First-principles data

When MgWPd$_{6}$ (space group P4/mmm) is calculated with r²SCAN, the L* is 83, the colour parameter a* is 0.00, the b* is -1 and the C* value in CIELAB color space is 1.
When Cr$_{4}$RuRh (space group F-43m) is calculated with r²SCAN, the interband imaginary permittivity ε″ at 0.5 eV is 114, the interband imaginary permittivity ε″ at 0.75 eV is 75, the interband imaginary permittivity ε″ at 1 eV is 63, the interband imaginary permittivity ε″ at 1.25 eV is 46, the interband imaginary permittivity ε″ at 1.5 eV is 50 and the interband imaginary permittivity ε″ at 2 eV is 48.
We ran r²SCAN on Hf5CuZn4 (space group P4/mmm) and found that its number of electrons in occupied 5d states per Hf atom is 3.5, its centre of gravity of the occupied Hf 5d states with respect to the Fermi energy is -2.04 eV, its number of electrons in occupied 3d states per Cu atom is 9.6, its centre of gravity of the occupied Cu 3d states with respect to the Fermi energy is -3.44 eV, its number of electrons in occupied 3d states per Zn atom is 9.9 and its centre of gravity of the occupied Zn 3d states with respect to the Fermi energy is -7.45 eV.
When Cs2SrThSe4 (space group P2/m) is calculated with r2SCAN+rVV10, the electron DOS mass m$_{de}$ is 0.79 m_e, the N$_{c}$ at 300 K is 1.8e+19 cm⁻³, the splitting between the lowest and second-lowest conduction bands is 0.92 eV, the m$_{h}$ is 1.0 m_e, the m*$_{DOS}$,h is 1.3 m_e and the N$_{v}$ at 300 K is 3.7e+19 cm⁻³.
We ran r²SCAN on LaCu$_{11}$Al (space group C2/m) and found that its number of electrons in occupied 5d states per La atom is 2.5, its centre of gravity of the occupied La 5d states with respect to the Fermi energy is -2.96 eV, its number of electrons in occupied 4f states per La atom is 0.2, its centre of gravity of the occupied La 4f states with respect to the Fermi energy is -2.33 eV, its number of electrons in occupied 3d states per Cu atom is 9.8 and its centre of gravity of the occupied Cu 3d states with respect to the Fermi energy is -3.19 eV.
When BaGaO(BO3) (space group Pccn) is calculated with HSE, the calculated band gap is 5.77 eV.
We ran HSE on Ba$_{3}$GeO$_{5}$ (space group P4/ncc) and found that its calculated band gap is 4.68 eV.
When LaPtAl3 (space group Pnma) is calculated with r²SCAN, the mean Bader charge on lanthanum atoms is 1.25 e, the mean Bader charge on platinum atoms is -4.24 e and the mean Bader charge on aluminum atoms is 1.00 e.
We ran r²SCAN on Zr$_{2}$Mn$_{2}$Sn (space group Cmmm) and found that its DOS at the Fermi level (SOC included) is 0.74 per eV per atom.
When FrEuSiS4 (space group P212121) is calculated with r2SCAN+rVV10, the electric field gradient V$_{zz}$ at Fr is 15.9 ×10²¹ V/m², the asymmetry parameter of the electric field gradient at Fr is 0.34, the electric field gradient V$_{zz}$ at Si is -0.90 ×10²¹ V/m² and the asymmetry parameter of the electric field gradient at Si is 0.52.
When V$_{2}$PdPt (space group P4/mmm) is calculated with r²SCAN, the D(E$_{F}$) is 0.91 per eV per atom.
We ran HSE on C$_{11}$H$_{12}$O$_{6}$ (space group P-1) and found that its calculated band gap is 4.03 eV.
When Y$_{3}$Ni$_{2}$Ru (space group P4/mmm) is calculated with r²SCAN, the interband imaginary permittivity ε″ at 0.5 eV is 67, the interband imaginary permittivity ε″ at 0.75 eV is 53, the interband imaginary permittivity ε″ at 1 eV is 34, the interband imaginary permittivity ε″ at 1.25 eV is 24, the interband imaginary permittivity ε″ at 1.5 eV is 17 and the interband imaginary permittivity ε″ at 2 eV is 12.
We ran r2SCAN+SOC on RbAgCdSe$_{2}$ (space group Cmme) and found that its energy separation of the spin-split valence bands is 0.00 meV, its α (VB spin splitting) is 0.00 eV Å, its CB spin splitting is 0.00 meV and its spin-splitting strength α in the conduction band is 0.00 eV Å.
We ran r2SCAN+U on BaNi(SeO4)2 (space group R-3) and found that its magnetic polarization J is 0.14 T.
When Co$_{2}$NiIr (space group I-4m2) is calculated with r²SCAN, the net spin moment is 1.40 Bohr magnetons per atom.
When GeSiSe$_{3}$ (space group P-31m) is calculated with r2SCAN+rVV10 (remark: metallic, and in good metals electrons carry most of the heat), the B/G is 2.14, the speed of longitudinal sound waves is 3.44 km/s, the speed of sound (transverse waves) is 1.85 km/s, the mean sound speed is 2.06 km/s, the Debye temp. is 215 K and the minimum lattice thermal conductivity is 0.49 W/(m K).
We ran r²SCAN on Ag$_{3}$In$_{4}$ (space group P6/mmm) and found that its D(E$_{F}$) is 0.36 per eV per atom.
We ran r²SCAN on Ag$_{3}$SnI$_{2}$F$_{6}$ (space group C2/m) and found that its Ag 4d contribution to N(E$_{F}$) in states per eV per Ag atom is 0.60, its Sn 5s contribution to N(E$_{F}$) in states per eV per Sn atom is 0.005, its Sn 5p contribution to N(E$_{F}$) in states per eV per Sn atom is 0.015, its I 5p contribution to N(E$_{F}$) in states per eV per I atom is 1.34 and its F 2p contribution to N(E$_{F}$) in states per eV per F atom is 0.067.
We ran r²SCAN on Y$_{4}$Se$_{3}$S (space group Pm-3m) and found that its shear modulus G is 38.8 GPa, its Young's modulus is 102 GPa, its Poisson's ratio σ is 0.31, its mass per unit volume is 5.58 g/cm³, its bulk modulus is 87.8 GPa and its universal anisotropy index (5G_V/G$_{R}$ + K$_{V}$/K$_{R}$ − 6) is 4.0.
When ScPd$_{7}$As$_{2}$ (space group I4/mmm) is calculated with r²SCAN, the d$_{NN}$(Pd–As) is 2.49 Å, the distance between nearest palladium atoms is 2.83 Å and the d$_{NN}$(Sc–Pd) is 2.83 Å.
We ran r2SCAN+rVV10 on C$_{13}$H$_{14}$O$_{3}$S$_{2}$ (space group P2$_{1}$) and found that its electron DOS mass m$_{de}$ is 6.8 m_e, its N$_{c}$ at 300 K is 4.5e+20 cm⁻³, its splitting between the lowest and second-lowest conduction bands is 0.00 eV, its m$_{h}$ is 12 m_e, its m*$_{DOS}$,h is 7.3 m_e and its N$_{v}$ at 300 K is 5e+20 cm⁻³.
When LaSc$_{2}$Zn$_{6}$ (space group P6/mmm) is calculated with r²SCAN, the distance between nearest zinc atoms is 2.42 Å, the d$_{NN}$(Sc–Zn) is 3.02 Å and the d$_{NN}$(La–Zn) is 3.12 Å.
We ran r2SCAN+U+rVV10 on V3TeI4Br3 (space group P1) and found that its effective mass of holes within the layers is 2.0 m_e, its m*$_{DOS}$,h is 2.9 m_e, its N$_{v}$ at 300 K is 1.3e+20 cm⁻³, its spacing between the uppermost valence band and the next one of like spin is 0.01 eV and its energy separation between the spin-up and spin-down valence-band maxima is 0.09 eV.